Relaxed structures from a DFT study of the reaction SiHCl3* → SiHCl2* + Cl* on Si-terminated NbSi2(10-12) precovered with 5.2 I per nm²

They can include metastable forms and reference structures, such as a clean host or a free molecule. Learned potentials proposed many of the starting structures, and made any amorphous part.

A slab (I8Nb27Si60), relaxed in rev-vdW-DF2 with the first 45 atoms held:
95
Lattice="14.3393 0 0 -4.658 10.7008 0 0 0 25" pbc="T T F"
Si 10.837 1.617 6
Si 6.56 2.243 6.037
Si -0.275 5.184 6
Si 9.787 5.81 6.037
Si 2.952 8.751 6
Si -1.325 9.377 6.037
Si 13.782 0.504 6.487
Si 2.67 4.071 6.487
Si 5.897 7.638 6.487
Nb 8.364 0.541 6.881
Si 4.105 1.081 6.863
Nb 11.592 4.108 6.881
Si 7.332 4.648 6.863
Nb 0.479 7.674 6.881
Si 10.559 8.215 6.863
Nb 0.284 2.986 7.313
Nb 3.511 6.553 7.313
Nb 6.738 10.12 7.313
Nb 1.702 0.082 7.744
Nb 4.929 3.648 7.744
Nb 8.156 7.215 7.744
Si 9.119 3.031 7.763
Si -1.993 6.598 7.763
Si 1.234 10.165 7.763
Si 12.238 1.901 8.138
Si 1.126 5.468 8.138
Si 4.353 9.035 8.138
Si 6.803 2.023 8.588
Si 2.526 2.649 8.626
Si 10.03 5.59 8.588
Si 5.753 6.216 8.626
Si -1.082 9.157 8.588
Si 8.981 9.783 8.626
Si 9.748 0.911 9.076
Si -1.364 4.478 9.076
Si 1.863 8.045 9.076
Nb 4.331 0.947 9.47
Si 0.071 1.487 9.451
Nb 7.558 4.514 9.47
Si 3.298 5.054 9.451
Nb 10.785 8.081 9.47
Si 6.525 8.621 9.451
Nb 10.589 3.393 9.901
Nb -0.523 6.96 9.901
Nb 2.704 10.526 9.901
Nb 12.015 0.506 10.284
Si 5.096 3.434 10.323
Nb 0.9 4.069 10.287
Si 8.325 7 10.322
Nb 4.123 7.628 10.281
Si -2.792 10.568 10.326
Si 8.226 2.292 10.707
Si 11.452 5.866 10.703
Si 0.335 9.43 10.706
Si 12.839 3.071 11.148
Si 1.725 6.635 11.147
Si 4.946 10.184 11.124
Si 2.688 2.412 11.24
Si 5.913 5.98 11.241
Si 9.14 9.544 11.237
Si 5.725 1.312 11.743
Si 8.967 4.877 11.743
Si -2.151 8.444 11.749
Nb 0.277 1.388 11.992
Nb 3.503 4.955 11.994
Nb 6.732 8.515 11.998
Si 10.491 1.862 12.184
Si -0.639 5.424 12.175
Si 2.597 8.995 12.18
Nb 3.347 0.207 12.442
Nb 6.579 3.776 12.437
Nb 9.806 7.34 12.434
Nb 11.235 4.384 12.839
Nb 0.118 7.945 12.84
Si 12.301 0.374 12.906
Nb 7.985 0.831 12.866
Si 1.16 3.928 12.908
Si 4.365 7.454 12.909
Si 4.217 2.761 13.111
Si 7.457 6.315 13.101
Si -3.678 9.886 13.112
Si 8.916 3.128 13.514
Si -2.204 6.687 13.514
Si 5.291 10.027 13.528
Si 1.021 10.238 13.515
Si -1.087 2.912 13.734
Si 2.088 6.426 13.733
I 3.152 1.528 15.11
I 6.399 5.087 15.118
I 9.584 8.641 15.127
I 6.9 0.469 15.588
I 10.17 4.038 15.561
I -0.96 7.599 15.558
I -0.668 2.273 16.171
I 2.546 5.814 16.171
